First-principles data

Ca2ScAlS5 [Cmc21], at 300 K by r2SCAN -> median mean free path Λ of thermal energy carriers 7.0 nm, κ-weighted median phonon speed 2.4 km/s, median phonon lifetime (heat-carrying modes) 3.0 ps
Ti2ZnN [P63/mmc] by r2SCAN -> axial thermal expansivity (1/a)(da/dT) at 300 K 6.4 ppm/°C, coefficient of linear thermal expansion (CLTE) parallel to b at 300 K 6.4 ppm/°C, coefficient of thermal expansion (CTE) in the c direction at 300 K 11.8 ppm/°C
AgCd2GaSe4 [I-42m], electrons by HSE06 + SOC -> (S²σ/τ)_max at T = 300 K 1.4 ×10¹⁰ W/(m K² s), (S²σ/τ)_max at T = 600 K 3.7 ×10¹⁰ W/(m K² s), (S²σ/τ)_max at T = 900 K 6.6 ×10¹⁰ W/(m K² s)
GdOCl [P4/nmm], at 300 K by r2SCAN -> cutoff frequency for 50% of the phonon heat transport 82 cm^-1, cutoff frequency for 90% of the phonon heat transport 405 cm^-1
Ag2ZnSnTe3S [Cm] by r2SCAN+rVV10 (remark: may be too low, without LO-TO splitting) -> phonon cut-off frequency ν_max 301 cm^-1
ordered InAs0.75P0.25 [Pmm2] by r2SCAN+rVV10 and r2SCAN (remark: signs depend on the cell's orientation) -> piezoelectric coefficient d15 -1.4 pC/N, piezoelectric coefficient d24 1.4 pC/N, piezoelectric coefficient d31 -0.7 pC/N, piezoelectric coefficient d32 0.7 pC/N, piezoelectric coefficient d33 -0.1 pC/N
Sr2GeO4 [Fddd] by r2SCAN -> electronic contribution to the dielectric constant 3.05, lattice contribution to the permittivity ε_latt 5.35, real part of the refractive index 1.75, birefringence 0.016, below-gap reflectance 0.074, electronic polarisability 10.9 Å³ per formula unit
CaGa2SnO6 [R-3], electron carriers by HSE06 + SOC -> 900 K Seebeck coefficient when doped to 1e+18 carriers per cubic centimeter -508 uV/K, 900 K Seebeck coefficient when doped to 1e+19 carriers per cubic centimeter -312 uV/K, 900 K Seebeck coefficient when doped to 1e+20 carriers per cubic centimeter -136 uV/K
BaYCuCoO5 [P4mm], at a temperature of 300 K by r2SCAN+U -> grain-interior phonon thermal conductivity parallel to a at 100 nm grain size 4.6 W/(m K), intragranular κ_lat along the b axis (grain size 100 nm) 4.6 W/(m K), lattice contribution to the thermal conductivity along c within one grain of size 100 nm 1.6 W/(m K)
HfSe3 [P21/m], at 300 K by r2SCAN+rVV10 -> median mean free path Λ of thermal energy carriers 40 nm, κ-weighted median phonon speed 1.9 km/s, median phonon lifetime (heat-carrying modes) 18 ps
hexagonal Rb3Bi, electron carriers by HSE06 + SOC -> 900 K Seebeck coefficient when doped to 1e+18 carriers per cubic centimeter -76 uV/K, 900 K Seebeck coefficient when doped to 1e+19 carriers per cubic centimeter -77 uV/K, 900 K Seebeck coefficient when doped to 1e+20 carriers per cubic centimeter -68 uV/K
Sr3AlAs3 [Cmce], electron carriers by r2SCAN + SOC -> 300 K Seebeck coefficient when doped to 1e+18 carriers per cubic centimeter -422 uV/K, 300 K Seebeck coefficient when doped to 1e+19 carriers per cubic centimeter -230 uV/K, 300 K Seebeck coefficient when doped to 1e+20 carriers per cubic centimeter -81 uV/K, 300 K Seebeck coefficient when doped to 1e+21 carriers per cubic centimeter -35 uV/K
MgGe2Se3 [Immm], electron carriers by HSE06 + SOC -> (S²σ/τ)_max at T = 300 K 32 ×10¹⁰ W/(m K² s), (S²σ/τ)_max at T = 600 K 93 ×10¹⁰ W/(m K² s), (S²σ/τ)_max at T = 900 K 160 ×10¹⁰ W/(m K² s)
MgCdTe2 [P3m1] by r2SCAN + SOC (remark: The undoped crystal's own electrons and holes change the coefficient by 10 μV/K or more up to 10¹⁸ per cm³ at 900 K, and the second set's often at heavier doping and lower temperature too. Those values hang on the gap, and on giving electrons and holes the same relaxation time. r2SCAN usually makes a gap too narrow. HSE06 gives these bands a gap of 1.52 eV) -> conductivity-to-relaxation-time ratio (undoped, a direction, 600 K) 4.3e-05 ×10¹⁸ per Ω m s, conductivity-to-relaxation-time ratio (undoped, a direction, 900 K) 0.0052 ×10¹⁸ per Ω m s, undoped electrical conductivity over relaxation time along the c axis at 600 K 3.3e-05 ×10¹⁸ per Ω m s, undoped electrical conductivity over relaxation time along the c axis at 900 K 0.0038 ×10¹⁸ per Ω m s
Mg4TeSe2S [P-4m2] by r2SCAN and r2SCAN+rVV10 -> refractive index for light polarized perpendicular to the c axis 2.093, nc 2.094
Ba2SiP2 [P21/c] by r2SCAN and r2SCAN+rVV10 -> maximum polar-mode LO frequency ωLO 526 cm^-1